Simulation summary

Compound, Space group, System, Functional, Remark, Result
the aqueous cleavage of the W-N bond of WO2(OH)-NHWO2OH (a cluster model of the oxidised surface of a nitride of W) by HF with H3O⁺, -, "3 further explicit waters, etchant at 1 mol/L, its parts already together, a path on which the metal first binds the new group", ωB97M-V/C-PCM//B3LYP-D4, "this method missed its lab check; the metal has fewer neighbors than in many solids, so may react far more easily than its film; the metal may hold too few waters; ωB97M-V's barriers on metals are below measured ones; forms with a further bridge, which can be much lower, were left out", "ΔG‡(25 °C, largest rise from reactants or any earlier minimum) 23.3 kJ mol⁻¹; log10 of the reaction rate per bond in 1/s from the Eyring equation at 25 °C with the preassociated etchant complex at 1 M 8.7"
IGZO (ZnInGaO4), "R3m, rhombohedral", "Li(Zn) defect, ordered structure, -1 charge state", r2SCAN + T-matrix, "not checked against measurements; the defect's scattering is probably a little low; a charged defect's resonance can depend on the cell's size; the real, disordered material conducts heat much less well", "ν_res, lowest resonant scattering frequency of phonons, sharp or broad, from phase shifts 4.9 THz"
ordered Ga0.25Al0.75P, "P-43m, cubic", "Sb(P) defect, ordered alloy, under the most favorable growth conditions for the defect, Δμ_Sb = 0 eV and Δμ_P = -0.58 eV relative to the elemental phases", r2SCAN with HSE06 band edges, the defect may not keep this charge in a larger cell; not checked against measurements, "defect formation energy ΔHD,q (q = +2, EF = EV) 1.56 eV; defect formation energy ΔHD,q (q = +1, EF = EV) 1.15 eV"
diamond cubic elemental silicon, -, "(Zn(Si) + Cr(i)) complex, charge 0, spin 2, about Cs symmetry, nucleus: Si with 3 Si at 2.34 to 2.36 Å, 1 Zn at 2.53 Å and 1 Cr at 2.61 Å, 2.61 Å from the atom with the most spin, mean of 2 alike", DD-PBE0 on HSE06 geometries, -, net spin within the atom's Voronoi cell -0.016 electrons
the reaction cyclo[CH2CH2CH2CH2CHCH]* → cyclo[CH2CH2CH2CHCHCH]* + H* on Si/Ti-terminated Ti5Si3(0001), -, -, harmonic transition-state theory on r2SCAN+rVV10//rev-vdW-DF2, "the same calculation in rev-vdW-DF2 missed its lab check on barriers; run without spin, with rev-vdW-DF2's change with spin added; the program warned about an electronic state", "base-10 logarithm of the forward reaction rate constant in s⁻¹ at 200 °C 7.8; base-10 logarithm of the forward reaction rate constant in s⁻¹ at 300 °C 8.8; base-10 logarithm of the forward reaction rate constant in s⁻¹ at 400 °C 9.5; log₁₀(k_−1/s⁻¹), reverse step, per site with θ = 1 for each reacting adsorbate, T = 300 °C -1.1; log₁₀ of the surface reaction probability per collision from the gas phase at 300 °C 0.0"
aminated (001)-oriented monoclinic HfO2 with surface densities of 3.8 nm⁻² for bridging NH2 and 3.8 nm⁻² for bridging OH, -, "F atom (bonded to Mo; accepting an H bond from N, accepting an H bond from O; one of 4 alike) of intact adsorbed MoF6, adsorbed at a surface density of 0.95 × 10¹⁴ per cm²", PBEsol ΔSCF on r2SCAN+rVV10 geometries, "not checked against measurements; the surface is metastable, as it has a lower form; at best metastable, as a reacted form is lower", F 1s core-electron binding energy shift (ΔCEBE) relative to F bound to Mo in an isolated MoF6 molecule -3.62 eV
zincite (zinc monoxide), -, "(Ag(Zn) + In(Zn)) complex, charge +1, spin 1/2, about C1 symmetry, nucleus: In with 4 O at 2.01 to 2.06 Å, part of the defect, 3.55 Å from the atom with the most spin", PBEsol on HSE06 geometries, -, ¹¹⁵In nuclear quadrupole coupling constant -89.6 MHz; net spin within the atom's Voronoi cell 0.000 electrons
second TS in the oxidation of the Si-Si linkage of the Si(SiH3)F2-SiH3 Si cluster by H2O2 in aqueous solution, -, "4 further explicit waters, etchant at 1 mol/L, multistep oxidation; at this point: Si-O forms, Si-Si breaks, O-O breaks and H transfer", B3LYP-D4/C-PCM, -, d(Si–Si) for the bond to the leaving group 2.454 Å; unsigned wavenumber of the imaginary mode 356 1/cm
the second transition state in the aqueous oxidation of the In-P bond of In(OH)2(H2O)-PH2 (a cluster model of InP) by H2O2, -, "6 further explicit waters, etchant at 1 mol/L, multistep oxidation; at this point: P-O forms, In-P breaks and O-O breaks", B3LYP-D4/C-PCM, -, In–P(leaving group) distance 2.660 Å; unsigned wavenumber of the imaginary mode 507 1/cm
Al(CH3)3 adsorbed on Al-terminated RuAl(100) precovered with 2.5 Me-amd per nm², -, "1.61 nm² cell, Me-amd: N,N'-dimethylacetamidinate", rev-vdW-DF2, this method missed its lab check on clean surfaces, adsorption energy (negative values indicate binding) -1.01 eV
GaSb (F-43m) with Zn on 6.25% of the Ga sites (1.1×10²¹ cm⁻³), -, "periodic array of neutral dopants, at the undoped r2SCAN+rVV10 lattice, no spin-orbit coupling", LAK on r2SCAN geometries, not checked against measurements, VBM position above EF 0.375 eV; εc − εF 1.125 eV
clean β-Ga2O3(010) surface, -, "O atom (bonded to C, and to Ga of the surface) of intact adsorbed acetylacetone (enol), adsorbed at a surface density of 0.73 × 10¹⁴ per cm²", r2SCAN ΔSCF on r2SCAN+rVV10 geometries, "its lab check passed, but had no case like this; the surface is metastable, as it has a lower form; at best metastable, as a reacted form is lower; a bond of the surface opens", "BE(O 1s) relative to E_vac of the surface prior to adsorption (single-line experimental calibration) 537.76 eV; O 1s core-level shift with respect to the substrate line 1.42 eV; initial-state contribution to the O 1s core-level shift relative to the substrate peak 0.82 eV; O 1s XPS shift due to final-state effects, measured from the substrate's own peak 0.60 eV"